First-principles data

Task: estimate the r²SCAN on r²SCAN+rVV10 geometries result for an N atom (bonded to 2 C and Sb, and to Cu of the surface; one of 2 alike) of intact adsorbed Sb(NMe2)3 on clean (111) surface of copper (surface concentration Γ = 1.14 nm⁻²).
Answer: Q_Bader of N (ground state) -1.18 e, final-state Bader charge of N, including the core-hole charge -1.18 e and number of electrons gained by the adsorbate on core-hole formation from Bader analysis, which overestimates the charge transfer 0.71

Q: What does HSE06 ΔSCF on r²SCAN+rVV10 geometries give for an F atom (bonded to 2 Hf of the surface) of reacted F2 (split into 2 × F (on Hf)) on hydroxylated m-HfO2(-111) with 2.3 terminal OH, 2.3 bridging OH and 2.3 H2O per nm² (surface concentration Γ = 0.76 nm⁻²) (remark: not checked against measurements; other products may be lower)?
A: The F 1s binding energy shift relative to F bonded to F in gas-phase F2 is -7.58 eV.

Q: What does optB88-vdW//rev-vdW-DF2 give for SiH3CH3* → SiH2CH3* + H* over Si-terminated CoSi2(111) in the presence of 0.7 iPr-DAD per nm² (1.49 nm² cell, iPr-dad: 1,4-diisopropyl-1,4-diazabutadiene) (remark: not checked against measurements)?
A: The reaction energy with each species adsorbed separately is -0.72 eV.

Q: What does HSE06 hybrid DFT give for O vacancy near the amorphous HfO2/amorphous SiO2 interface (model 2) (2.6 Å into the amorphous HfO2 from interface 1, total charge 0, reaction: the O vacancy + H2 → 2 H on its cations) (remark: one path at one site in one model; not checked against measurements)?
A: The ETS − EIS is 0.62 eV.

Task: estimate the r2SCAN meta-GGA result for interstitial H in amorphous In-Ga-Zn-O with an In:Ga:Zn atomic ratio of 1:1:2 (sample #6 (162 atoms), Fermi level at the CBM, relative to ½H2) (remark: a learned potential made the glass; the activation energy is too high, to judge by measurements).
Answer: formation plus migration energy for long-range diffusion, from the lowest-energy site, charge state +1 0.04 eV

Task: estimate the HSE06 hybrid DFT result for Au on W's site in 2H-WS2 [P63/mmc] (remark: spin-orbit coupling matters here, and is left out; less sure for a partly filled d or f shell; a charge may not be stable).
Answer: ε(+1/0) − Ev 0.11 eV and donor ionization energy (+1/0) 1.48 eV

Q: What does rev-vdW-DF2 give for the elementary step SiH3CH3* → SiH2CH3* + H* on the Co/Si-terminated CoSi(100) surface precovered by 0.6 iPr-dad nm⁻² (1.56 nm² cell, iPr-dad: 1,4-diisopropyl-1,4-diazabutadiene) (remark: this method missed its lab check on clean surfaces' barriers; the clean surface's value is doubtful; the clean surface's cell may differ in width)?
A: The transition-state energy relative to that on the clean surface, both referenced to the gas phase is -0.01 eV.

Task: estimate the ωB97M-V/C-PCM//B3LYP-D4 result for the aqueous Ge–O bond-breaking reaction between H2O and Ge(OH)F2-OSiH3 (a molecular model of the oxide of SiGe) (model with 3 extra explicit waters, reacting associatively in pure water) (remark: this method missed its lab check).
Answer: overall free-energy barrier ΔG‡ (25 °C, largest climb from the reactants or any earlier minimum, even an off-pathway one) 29.5 kJ mol⁻¹ and log10 of the Eyring rate constant per bond (s⁻¹) in pure water at 25 °C 7.6

Q: What does harmonic transition-state theory on RPBE//rev-vdW-DF2 give for the surface reaction CH3CH(CH3)OH_ads → CH3CH(CH3)O_ads + H_ads on Mo(110) with 5.3 × 10¹⁴ cm⁻² of preadsorbed Br (1.12 nm² surface supercell) (remark: the layer rearranges into a higher form than its reference, and a lower one may exist; may be too fast, as any rise to the separated fragments isn't counted; the reactant is unbound in this method, so this means little)?
A: The log₁₀ of the forward rate constant kf (s⁻¹) at 200 °C is 9.6, the log₁₀ of the forward rate constant kf (s⁻¹) at 300 °C is 10.3 and the log₁₀ of the forward rate constant kf (s⁻¹) at 400 °C is 10.7.

Q: What does r²SCAN+rVV10 give for the band of the symmetric N-H stretch of weakly hydrogen-bonded NH2 bonded to Al (2 modes per cell) at the reacting site after the step N-H* + N-Hf(NH2)3* → (N)2Hf(NH2)2* + NH3 (earlier: HfCl4 binds at N-H and loses Cl as HCl, then NH3 replaces the grafted group's Cl with NH2, releasing HCl (three times)) on (10-10) face of AlN whose topmost Al atoms each carry one NH2 and whose topmost N atoms each carry one H (0.9 nm² supercell) (remark: the product may have lower forms)?
A: The average bond length for the stretching mode is 1.012 Å, the axial component of the bond's Cartesian interatomic force constant is 41.6 eV/Å² and the hydrogen-to-nitrogen distance in the hydrogen bond is 2.43 Å.

Task: estimate the rev-vdW-DF2 result for a single GaSe-type AlS layer on a single PtS2 layer in antiparallel orientation and AbC BaaB registry (registry given bottom first, anions in caps, strained to a shared lattice constant a) (remark: not checked against measurements).
Answer: energy relative to AbC AccA stacking 3.59 meV per unit cell, vertical distance between the nearest atomic planes of adjacent layers 3.042 Å, potential step (top vacuum minus bottom vacuum) 164.0 mV, in-plane rigid-layer mode frequency 19.6 cm⁻¹ and interlayer breathing mode frequency in the rigid-layer approximation 36.0 cm⁻¹

Q: What does r2SCAN meta-GGA give for a pair made of aluminum at a substitutional site and gold at a substitutional site in diamond cubic Si (lowest-energy configuration for each charge state) (remark: the spin is unsure)?
A: The lowest principal value of the force dipole tensor at defect charge q = 0 (positive when it dilates the crystal) is -2.3 eV, the second-largest principal component of the elastic dipole tensor for charge state 0 (positive if the defect expands the lattice) is 7.9 eV and the largest principal value of the elastic dipole tensor in charge state 0 (positive for lattice expansion) is 7.9 eV.

Q: What does r²SCAN ΔSCF on r²SCAN+rVV10 geometries give for a Cl atom (bonded to W; Cl-W 2.27 Å) of intact adsorbed WOCl4 on bare α-Al2O3 (0001) substrate (surface concentration Γ = 0.73 nm⁻²) (remark: its lab check passed, but had no case like this; partly dissociated, with a bond stretched by over 18%; at best metastable, as a reacted form is lower; a bond of the surface opens; less sure, as electrons probably drifted into a level that the hole pulls down)?
A: The Cl 2p3/2 core-level binding energy (CLBE, from the surface's pre-adsorption vacuum level, aligned to one measured peak) is 204.78 eV.

Task: estimate the DFT-LDA result for (Sr, Sn) co-doped layered hexagonal GaN with 16.7% Sr and 16.7% Sn on the cation sites, layers held flat (cell and ions relaxed to zero stress, single Ga32Sr8Sn8N48 SQS cell) (remark: not checked against measurements).
Answer: energy relative to the wurtzite phase 348.0 meV per formula unit

Task: estimate the ωB97M-V//ωB97X-D3(BJ) result for gaseous La(OAc)3 (name: tris(acetato)lanthanum).
Answer: O 2p character of the vertically ionized orbital 94 % and rms radius of the orbital vacated by ionization without geometry relaxation 2.7 Å

Q: What does RPBE on r²SCAN geometries give for the recoil ejection of W from the surface of initially bare W(110), then modified (added O: 1.2 per nm²) (kick along the outward normal to the W atom, which has 10 W-W and 1 W-O bonds to the surface and lies 1.16 Å below the highest atom, 0.85 nm² cell at 0 K) (remark: the same calculation in r2SCAN missed its lab check on differences between elements' cohesive energies; the free atom's calculated spin isn't the real one's)?
A: The ΔE for removal of neutral W to infinity (all atoms frozen) is 9.54 eV.

Task: estimate the RPBE on rescaled r²SCAN geometries result for the Cl–vacancy complex in Nb [Im-3m] (vacancies in thermal equilibrium, Cl2 partial pressure of 1 bar, neglecting compound formation) (remark: not checked against measurements).
Answer: log10 of the chlorine solubility (atoms per host atom) at 100 °C -23.0, log10 of the chlorine solubility (atoms per host atom) at 400 °C -14.3 and log10 of the chlorine solubility (atoms per host atom) at 800 °C -10.2

Q: What does LAK ΔSCF on r²SCAN geometries give for a hydroxyl's O at interstitial H (charge +1) in In-Zn-O in the amorphous phase (In:Zn at. ratio 1:1) (remark: a learned potential made the glass; some sites aren't minima in HSE06; some sites include a lasting rearrangement of the glass)?
A: The 1σ spread of the O 1s core-level binding-energy shift over 28 sites is 0.40 eV.

Q: What does r²SCAN molecular dynamics give for one impact of a neutral 50 eV Ar atom on clean (100) surface of Si0.5Ge0.5 with a p(2×2) arrangement of buckled dimers (along the surface normal, aimed 0.1 Å off the midpoint of the widest opening between the top atoms, line of flight 0.51 Å from Ge 2.9 Å down and 1.52 Å from Ge 4.3 Å down from the top, substrate at 0 K) (remark: not checked against measurements; the slab is thin for this impact; not converged with the k-mesh; one trajectory, not a mean)?
A: The number of slab bonds broken and not re-formed between the remaining atoms after relaxation is 4 and the number of bonds formed anew between the slab's remaining atoms, relaxed structure is 9.

Q: What does r²SCAN+rVV10 give for polar Pca2₁ HfO2 with cation-site fractions of 6.25% Mg and 12.5% Nb (cell and ions relaxed to zero stress, single Hf26Nb4Mg2O64 SQS cell) (remark: not checked against measurements)?
A: The mean optical dielectric constant is 4.89.

Task: estimate the r²SCAN-D4/SMD//B3LYP-D4 result for the aqueous cleavage of the Si-C bond of Si(OH)2-CH2 in the ring Si(OH)2CH2(SiH2CH2) (a cluster model of SiC or SiCO) by acid hydrolysis with H3O⁺ (3 more H2O in the explicit shell, etchant at 1 mol/L, alternative route, not the lowest found, dissociative (bond breaks first)) (remark: this method missed its lab check; rough, as a constrained structure stands in for a saddle; probably too high, as the hydronium must stay beside the bond).
Answer: Gibbs free energy barrier at 25 °C (largest rise from the reactants or any preceding minimum) 98.0 kJ mol⁻¹

Q: What does DD-r²SCAN + one-dimensional multiphonon theory with HSE06 coupling give for a pair made of sulfur replacing oxygen and zirconium replacing silicon in quartz (SiO2) [P3_221] (net magnetization 0 μB (q = 0), 1 μB (q = -1)) (remark: depends on where the coupling is taken; such values missed their lab check badly, and real capture can be far faster)?
A: The σn (direct multiphonon, 300 K, q = 0) is 1.9e-15 cm².

Q: What does rev-vdW-DF2 give for an ordered monolayer of the alcohol C8H18O (R-OH → RO* + H*, R = octyl, H* on a surface anion) on bare tetragonal SrTiO3(001), SrO-ended (remark: not checked against measurements; a small difference, which magnifies errors)?
A: The grafting energy per additional molecule between grafting densities of 3.30 and 4.95 nm⁻² (negative = favourable) is -1.7 eV.

Task: estimate the ωB97M-V/SMD//B3LYP-D4 result for the second transition state in the aqueous cleavage of the Si-O bond of Si(OH)2-O in the ring Si(OH)2O(SiH2O)2 (a cluster model of strained SiO2) by two HF (3 further explicit waters, etchant at 1 mol/L, its parts already together, associative path; at this point: Si-O breaks and 3 H transfers).
Answer: Wiberg bond order (WBO) of the silicon–oxygen bond to the leaving group 0.38, intrinsic atomic orbital (IAO) charge on the Si center 1.93 e and intrinsic atomic orbital (IAO) charge of the departing oxygen -0.92 e

Task: estimate the optB88-vdW//rev-vdW-DF2 result for the H abstraction step Ir(N,N′-dimethylacetamidinate)(CO)2* → Ir(CH3NC(CH3)NCH2)(CO)2* + H* on iridium(111) at an Al precoverage of 11.2 nm⁻² (1.61 nm² cell, Me-amd: N,N'-dimethylacetamidinate) (remark: the same calculation in rev-vdW-DF2 missed its lab check on clean surfaces' barriers; the barrier may be far too high, as the path may not begin at the reactant's lowest pose; the search may have missed a lower arrangement of the layer; only an estimate, as no saddle converged; it binds differently on the clean surface).
Answer: transition-state energy relative to that on the clean surface, both referenced to the gas phase 0.09 eV

Q: What does HISS give for interstitial H in amorphous InGaZnO4 of low density (4.75 g/cm³) (168-atom sample no. 7) (remark: a learned potential made the glass; the activation energy is too high, to judge by measurements)?
A: The percolation threshold energy for long-range hopping above the most stable site, charge state +1 is 1.51 eV.

Q: What does r²SCAN+rVV10 give for La-doped polar orthorhombic Hf0.25Zr0.75O2 (Pca2₁) with La on 6.25% of cation sites and charge-compensating vacancies on 1.56% of O sites (zero stress, one Zr23Hf7La2O63 SQS supercell, coherent switching path through the t-phase)?
A: The transition-state volume per cation is 34.49 Å³ and the calculated band gap (at the transition state) is 3.93 eV.

Task: estimate the LC-ωPBE-D3(BJ)/SMD//B3LYP-D4 result for the aqueous cleavage of the Si-N bond of Si(SiH3)(NH2)2-NHSiH3 (a cluster model of silicon-rich nitride) by HF with H3O⁺ (associative alternative to the most favorable pathway found, 1 M etchant as a preformed complex, 3 added explicit waters) (remark: this method missed its lab check; rough, as a constrained structure stands in for a saddle; ωB97M-V's Si-N barriers are far below those from measured etch rates).
Answer: Gibbs free energy barrier at 25 °C (largest rise from the reactants or any preceding minimum) 49.6 kJ mol⁻¹

Q: What does rev-vdW-DF2 on r²SCAN+rVV10 geometries give for one Ne atom in glassy Ta2O5 (min.-energy site, 1 cell, d(center–nearest atom) = 3.07 Å in pristine glass, min. contact d(Ne···O) = 3.07 Å) (remark: not checked against measurements; a learned potential made the glass)?
A: The solution energy E_sol (gas-phase reference, negative = bound) is -0.14 eV.

Q: What does ωB97M-V/SMD//B3LYP-D4 give for the aqueous cleavage of the Ge-O bond of Ge(GeH3)2(OH)-OGeH3 (a cluster model of germanium's native oxide) by water (3 further explicit waters, in pure water, direct path with no adduct) (remark: this method missed its lab check)?
A: The gas-phase electronic contribution to the activation free energy at 25 °C is 46.0 kJ mol⁻¹, the implicit solvation contribution to the free energy barrier at 25 °C is 4.7 kJ mol⁻¹, the ΔZPE‡ at 25 °C is -7.8 kJ mol⁻¹, the thermal contribution to the activation enthalpy (excluding zero-point energy) at 25 °C is -3.7 kJ mol⁻¹ and the contribution of the entropy of activation to ΔG‡ at 25 °C (−TΔS‡) is 55.5 kJ mol⁻¹.

Task: estimate the DD-PBE0 on HSE06 geometries result for a pair made of nitrogen replacing oxygen and yttrium replacing germanium in alpha-quartz GeO2 (charge +1, spin 1/2, about C1 symmetry, nucleus: O with 1 N at 1.33 Å and 1 Ge at 1.84 Å, 1.33 Å from the atom with the most spin) (remark: a lower, rearranged state exists).
Answer: ¹⁷O Fermi contact term -36.0 MHz, A_dip(¹⁷O) (A∥ = A_iso + 2A_dip) -48.6 MHz, ¹⁷O quadrupole coupling constant -11.7 MHz and Voronoi atomic spin population ρ 0.260 electrons

Task: estimate the r²SCAN on r²SCAN+rVV10 geometries result for one CO2 molecule in glassy As2Se3 (remark: not checked against measurements; a learned potential made the glass; in some cells a lower path may be missing, or the top is approximate, as no saddle converged).
Answer: overall permeation barrier along the optimal minimum-energy path (MEP) through the glass, referenced to the isolated gas species (5-cell median) 1.25 eV and median diffusion barrier over 5 cells (highest point on the lowest-barrier path through the glass, relative to the lowest-energy site) 1.15 eV